formula & symmetry & observed & method & result \\
\hline
BaGd2Se4 & Pnma & - & PBE+U & calculated gap between filled and empty bands at the mesh's k-points, which can be wider than the band gap (0 if under 0.1 eV) 1.41 eV \\
NaLaAsI & P4/mmm & - & HSE06 & calculated smallest direct gap 0.611 eV \\
In3AlO6 & R3 & - & PBE & hole mass (harmonic mean over directions) 2.424 m_e \\
GeO2 (germania) & I4_1/amd & GeO2 (rutile, P42/mnm): band gap 4.68 eV & PBEsol & calculated band gap 2.36 eV \\